Simulation summary

crystal	symmetry	experiment	method	remark	net magnetic moment [μB/atom]
GaScO3	R-3	-	HSE06+D3	-	0.00
SbTe3	Cmcm	-	r2SCAN+D4	-	0.00
MoLaO4	Cmc21	-	r2SCAN meta-GGA	-	0.00
Zn3P2S8	P-4n2	-	r2SCAN meta-GGA	-	0.00
ScZrNbSi3O12	I41md	-	r2SCAN0	-	0.00
wurtzite-derived Zn2SbN3	Cmc21	-	r2SCAN meta-GGA	-	0.00
TlSr2MoReTcO12	P2/c	-	r2SCAN meta-GGA	the magnetic order is undecided	0.06
Ca2Y2HfSi3O13	P21/m	-	r2SCAN meta-GGA	-	0.00
Rh2W	Immm	-	r2SCAN meta-GGA	-	0.00
In3AlO6	R3	-	HSE06 hybrid DFT	-	0.00
Nb2BaO4	P212121	-	r2SCAN meta-GGA	-	0.00
CaIrO3-type Fe2O3	-	Fe2O3 (γ, spinel, Fd-3m): saturation moment per atom 0.46 μB	HSE06 hybrid DFT	-	0.00
Zr2PdAsTe2	R3m	-	r2SCAN meta-GGA	-	0.00
Hf4CsO7N	P42/m	-	r2SCAN meta-GGA	-	0.00
Ti7PdSi16O48	P1	-	r2SCANh	-	0.00
wurtzite BP	P63mc	-	HSE06 hybrid DFT	-	0.00
IrNi16LiO18	Cm	-	r2SCAN+U	-	0.00
Cu2AlTe3	Imm2	-	r2SCAN meta-GGA	-	0.00
AlMg3LiTeSe4	R-3m	-	r2SCAN+rVV10	-	0.00
CuAsS2	R-3	-	r2SCAN+rVV10	-	0.00
Ba7Hf4O17	C2/c	-	r2SCAN+rVV10	-	0.00
BiS2	Cmc21	-	vdW-DF-cx	-	0.00
Bi3GeVMoO12	P2	-	r2SCAN meta-GGA	-	0.00
MgY2GeO6	Pmc21	-	r2SCAN meta-GGA	-	0.00
GdMnSc22Te12Se24	Pmm2	-	r2SCAN+rVV10	the magnetic order is undecided	0.18
CoHf10Sb5	I422	-	r2SCAN meta-GGA	the magnetic order is undecided	0.10
Ir5Nb3	Amm2	-	r2SCAN meta-GGA	-	0.00
RhPd3Cs2Te6	R-3m	-	r2SCAN+rVV10	-	0.00
CaMn2As2	P-3m1	-	r2SCAN meta-GGA	-	0.00
HgZn2S3HCl	P21/m	-	HSE06+D3	-	0.00
Re3Mo4Ta3Li4N16	Amm2	-	DFT (PBEsol)	-	0.00
K2B3C13	P6/mmm	-	r2SCAN meta-GGA	-	0.00